buetschliite (K2CaC2O6), +1.5% (0001) biaxial strain
functional: r2SCAN
out-of-plane strain normal to (0001): -1.810 %

GeBi3SbTe7 (P3m1), -1.5% (0001) biaxial strain
functional: rVV10
out-of-plane strain normal to (0001): 1.631 %

Ge2SbGaTe5 (P3m1), -0.5% (0001) biaxial strain
functional: rev-vdW-DF2
out-of-plane strain normal to (0001): 0.537 %

Li2TaNbO6 (R3), +1% (0001) biaxial strain
functional: PBE
out-of-plane strain normal to (0001): -0.554 %